Calculated properties

1. gamma-titanium monoaluminide: PBE S-wave velocity of the polycrystalline material 4.291 km s⁻¹, ΘD (elastic) 559.8 K
2. Ag3Sb3Bi2 (Pm), at 1.5 GPa: PET-MAD-S 1.6 (machine-learned potential) cell volume per atom 24.9 Å^3/atom
3. IrNbSi (Pnma): PET-OMAD-S (machine-learned potential) formation energy -0.90 eV per atom
4. MoWS3Te (P21/m): r²SCAN+rVV10 harmonic mean of the directional hole effective masses 0.983 m_e
5. WIrO4 (Pmmm): vdW-DF-cx density of states within about 0.4 eV of the Fermi energy 0.473 states/eV per atom
6. VTi5O10 (Amm2): r2SCAN cell volume per atom 11.5 Å^3/atom
7. AlGa5P4As2 (Cm): MACE-MPA-0 (machine-learned potential) lowest optical-branch frequency at the BZ center (negative for an imaginary mode) 78.45 cm^-1
8. Pd3Ta (I4/mmm), on the lattice of Pd3Cu: EAM (force field) Hill-averaged shear modulus GH 64.59 GPa, aggregate Young's modulus Y (VRH) 182.9 GPa, elastic tensor component C11 380.5 GPa, elastic tensor component C12 350.6 GPa, elastic tensor component C13 345.7 GPa, elastic tensor component C33 418.4 GPa